{"compound": "monoclinic Si5GeN8", "space_group": "Pm, #6", "system": "-2.4% isotropic strain within the (100) plane", "method": "HSE06@PBE", "theoretical smallest direct gap [eV]": 6.019}
{"compound": "BiGaTe3", "system": "sheet, on the lattice of BiSbTe3", "method": "rSCAN", "theoretical smallest direct gap [eV]": 0.211}